| compound | space group | experiment | method | result |
|---|---|---|---|---|
| Mg<sub>2</sub>Ni<sub>3</sub>P (magnesium nickel phosphide) | R-3m | - | r2SCAN+rVV10 | density 5.66 g/cc; energy relative to competing phases -48 meV/atom; energy of cohesion 4.13 eV/atom; DOS at the Fermi level 0.52 per eV per atom |
| β-Ge3N4 | P63/m | Ge3N4 (hexagonal): density 5.25 g/cm³ (powder, 298 K) | DFT (r2SCAN) | density 5.27 g/cc; energy relative to competing phases -155 meV/atom; energy of cohesion 4.56 eV/atom |
| Cs<sub>2</sub>LiTbCl<sub>6</sub> (cesium lithium terbium chloride) | Fm-3m | - | r2SCAN+rVV10 | density 3.80 g/cc; energy relative to competing phases -27 meV/atom |
| Sr<sub>4</sub>LiSi<sub>4</sub>N<sub>8</sub>F | P4nc | - | DFT (r2SCAN) | density 4.18 g/cc; energy relative to competing phases -24 meV/atom; energy of cohesion 5.32 eV/atom |
| Ba8Sr7Bi8In8RhO48 | P1 | - | B3LYP | density 7.04 g/cc; energy relative to competing phases 53 meV/atom |
| Zr<sub>6</sub>RhTe<sub>2</sub> (zirconium rhodium telluride) | P-62m | - | DFT (r2SCAN) | density 7.69 g/cc; energy relative to competing phases -38 meV/atom; energy of cohesion 5.64 eV/atom; DOS at the Fermi level 0.60 per eV per atom |
| SrMo6Te6 | P-6 | - | DFT (r2SCAN) | density 6.75 g/cc; energy relative to competing phases -31 meV/atom; energy of cohesion 4.33 eV/atom |
| Hg<sub>2</sub>ZnSe<sub>3</sub> (mercury zinc selenide) | Cc | - | r2SCAN+rVV10 | density 7.33 g/cc; energy relative to competing phases 23 meV/atom; energy of cohesion 2.30 eV/atom; DOS at the Fermi level 0.00 per eV per atom |